Computed values

r2SCAN+rVV10//rev-vdW-DF2 run on COH on Si-terminated C54-TiSi2(111) (remark: the same calculation in rev-vdW-DF2 missed its lab check) finished: ΔE_form with CH4, H2O and H2 gases as the energy reference = 2.52 eV
DD-PBE0 run on F interstitial in amorphous InGaZnO4 (cooling rate 3 K/ps), fluoride site at q = -1, bond lengths F–Ga 1.99 Å and F–In 2.19 Å, EF at the CBM, referenced to ½F2 (remark: a learned potential made the glass; not checked against measurements; one site in one model) finished: defect formation energy, q = -1 = -3.95 eV
optB88-vdW//rev-vdW-DF2 run on P(ads) as an atomic adsorbate on Si-terminated CoSi2(111) (remark: the same calculation in rev-vdW-DF2 missed its lab check) finished: formation energy (reference species: PH3(g), H2(g)) = -0.59 eV
HISS run on substitutional F at the O site in a-InGaZnO with In:Ga:Zn = 2:2:1, original O coordination: 1 Ga at 1.93 Å, 2 In at 2.09 and 2.15 Å, 1 Zn at 2.15 Å, electron chemical potential at the CBM, referred to half a molecule each of F2 and O2 (remark: a learned potential made the glass; not checked against measurements; one site in one model) finished: defect formation energy, q = +1 = -0.64 eV
r2SCAN+rVV10//rev-vdW-DF2 run on NH on NH-precovered Rh(111) (precoverage 6.0 nm⁻²), periodic surface cell of 1.01 square nanometres (remark: the same calculation in rev-vdW-DF2 missed its lab check on clean surfaces; the slab's lower magnetic state isn't used) finished: formation energy (reference species: NH3(g), H2(g)) = 0.40 eV, weakening of adsorption relative to the clean surface (positive if weaker) = 0.68 eV
optB88-vdW//rev-vdW-DF2 run on Ru(C2H5)Cp(CO) adsorbed on Ru(10-11) (remark: the same calculation in rev-vdW-DF2 missed its lab check; a bond is so stretched that an adsorbate may be little more than its pieces) finished: formation energy referenced to solid Ru and gas-phase CH4, H2O and H2 = 5.89 eV
HISS run on substitutional N on the O site in amorphous Ga-Zn-O (Ga:Zn = 2:1), O site with bonds to Ga (1.81, 1.88 Å) and Zn (1.99 Å) before defect formation, εF at the CBM, μ = ½E(N2) and ½E(O2) (remark: a learned potential made the glass; not checked against measurements, and a related check on crystals missed; one site in one model) finished: defect formation energy, q = +1 = 6.99 eV, defect formation energy, q = -1 = 3.40 eV
optB88-vdW//rev-vdW-DF2 run on CCH2CHCCCH2CHC adsorbed on the Ir (111) facet (remark: the same calculation in rev-vdW-DF2 missed its lab check) finished: formation energy (reference species: CH4(g), H2(g)) = 7.23 eV
optB88-vdW//rev-vdW-DF2 run on CH3C(N)NCO adsorbed on the Cu (111) facet (remark: the same calculation in rev-vdW-DF2 missed its lab check) finished: formation energy ΔEf with respect to gaseous CH4, NH3, H2O and H2 = 5.00 eV
DFT-r2SCAN run on N on O's site in amorphous In-Ga-Zn oxide (In:Ga:Zn = 1:2:1), at an O site originally bonded to Zn at 1.87 Å, Zn at 1.91 Å, In at 1.99 Å, Fermi level at the conduction band minimum, against ½N2 and ½O2 (remark: a learned potential made the glass; not checked against measurements, and a related check on crystals missed; a single hole may be bound too weakly; one site in one model; includes a lasting rearrangement of the glass) finished: defect formation energy, q = 0 = 4.22 eV
optB88-vdW//rev-vdW-DF2 run on AlH(N(CH3)3) adsorbed on Al-terminated θ-CuAl2(001) (remark: the same calculation in rev-vdW-DF2 missed its lab check) finished: formation energy referenced to solid Al and gas-phase CH4, NH3 and H2 = 1.50 eV
RPBE//rev-vdW-DF2 run on HCO on the mixed cobalt/silicon-terminated CoSi (100) surface (remark: the same calculation in rev-vdW-DF2 missed its lab check; some starts fell apart, so it may be short-lived) finished: ΔE_form with CH4, H2O and H2 gases as the energy reference = 1.78 eV